DFT results

[r2SCAN on HSE06 geometries] 4H-SiC (space group No. 186), rhenium atom occupying a silicon lattice site (ReSi), 4H polytype, charge +1, spin 1, on the quasi-cubic site of Si, about C3v symmetry, nucleus: C with 3 Si at 1.90 to 1.91 Å and 1 Re at 1.99 Å, 1.99 Å from the atom with the most spin (remark: in a test radical the isotropic part was over 25% off the all-electron value): isotropic ¹³C hyperfine coupling a = -9.86 MHz, axial ¹³C hyperfine coupling b (A∥ = a + 2b) = -0.95 MHz
[r2SCAN on HSE06 geometries] C (space group Fd-3m), Na on C's site, charge -1, spin 1, about C2v symmetry, nucleus: C with 3 C at 1.47 Å and 1 Na at 1.93 Å, 3.09 Å from the atom with the most spin, mean of 2 alike (remark: in a test radical the isotropic part was over 25% off the all-electron value): isotropic ¹³C hyperfine coupling a = 12.6 MHz, axial ¹³C hyperfine coupling b (A∥ = a + 2b) = 7.87 MHz